Simulation summary

Within hybrid DFT (HSE06), a tellurium antisite on the cadmium site in Cd8Te7Se (space group F-43m, No. 216) (on the 16e position, fractional coordinates 0.62, 0.62, 0.62) (remark: further charges may be stable) is found to have a (1+/2+) CTL above the VBM of 0.17 eV, a (1+/2+) CTL below the CBM of 1.23 eV, a (0/1+) CTL above the VBM of 0.26 eV and a (0/1+) CTL below the CBM of 1.15 eV.
Within r2SCAN with HSE06 band edges, Cl on O's site in Li3NbO4 (space group I-43m) (site 24g at 0.12 0.12 0.64) is found to have an unpaired electron count at charge +1 of 0.00, an unpaired electron count at charge 0 of 1 and an unpaired electron count at charge -1 of 0.00.
Within DFT (r2SCAN), an isolated Al solute atom in Cu6YO8 (space group Fm-3m, No. 225) (remark: it replaces Y; with a chemical potential of -8.09 eV for the replaced atom) is found to have a ΔH_sol (elemental solute reference) of -5.18 eV.
Within r2SCAN with HSE06 band edges, gadolinium replacing palladium in PdCuSbS3 (space group P212121, No. 19) (growth conditions most conducive to defect formation) (remark: further charges may be stable) is found to have a formation energy with the Fermi level at midgap of 1.88 eV.
A random mixed crystal of Mg2.833Sn0.167N2 (space group Ia-3, No. 206) was studied in hybrid DFT (HSE06) (remark: The cell didn't keep the structure that is given, since the atoms of one kind of site moved 0.27 Å together, so its values are those of a distorted form), where its calculated energy gap including spin-orbit interaction equals 1.20 eV.
The (010) surface of Ca(N3)2 (space group Fddd) (ending in 2 N over CaN2, from the bulk band edges) was studied in hybrid DFT (HSE06), where its VBM depth below vacuum equals 6.91 eV.
Within r2SCAN with HSE06 band edges, the aluminum self-interstitial in MoAl2O6 (space group P42/mnm, No. 136) (remark: further charges may be stable) is found to have a (2+/3+) CTL above the VBM of 1.49 eV and a (2+/3+) CTL below the CBM of 0.72 eV.
Within r2SCAN with HSE06 band edges, S on N's site in rock-salt YN (space group Fm-3m) (in the growth that favours it most) (remark: further charges may be stable) is found to have a formation energy with the Fermi level at midgap of -0.14 eV.
Within DFT (r2SCAN), As_{i} migration in monoclinic ZrO2 (q = +5) is found to have an energy barrier for migration along [1 0 1] of 2.65 eV and an upper limit of the migration energy for three-dimensional diffusion of 2.91 eV.
The (010) surface plane of clinopyroxene FeCaGe2O6 (outermost layer 2 O, subsurface Ca, from the bulk band edges) was studied in r2SCAN+U, where its VBM depth below vacuum equals 5.06 eV.
Within r2SCAN with HSE06 band edges, Li on Mg's site in La2MgTiO6 (space group P21/c) (in the growth that favours it most) (remark: further charges may be stable) is found to have a formation energy with the Fermi level at midgap of -0.38 eV.
Within DFT (r2SCAN), the (001) surface plane of Sc5Ge4 (space group Pnma, No. 62) (outermost layer half a plane of Sc, subsurface 2 Ge) is found to have a mean of the two principal surface stresses (tension positive) of 0.7 N/m.
Fe on Li's site in Li8N2Se (space group I41md) (site 4a at 0 0 0.42) was studied in DD-RSH-CAM, where its (1+/2+) CTL above the VBM equals 1.49 eV, its (1+/2+) CTL below the CBM equals 2.25 eV, its (0/1+) CTL above the VBM equals 2.68 eV and its (0/1+) CTL below the CBM equals 1.06 eV.
A vacancy on the magnesium sublattice in Zn2MgS3 (space group Imm2, No. 44) was studied in r2SCAN with HSE06 band edges, where its (2-/1-) CTL above the VBM equals 1.68 eV and its (2-/1-) CTL below the CBM equals 2.01 eV.
Within hybrid DFT (HSE06), the (210) surface plane of Hg3MgSe4 (space group P-43m, No. 215) (outermost layer Hg (out of MgHg), subsurface half a plane of Se, half a plane of Hg and 2 Se, from the bulk band edges) is found to have a VBM depth below vacuum of 5.89 eV.
The (20-1) surface plane of ZnNa2B6O11 (space group C2/c, No. 15) (outermost layer half a plane of B, subsurface O) was studied in DFT (r2SCAN), where its surface energy per unit area equals 0.53 J/m².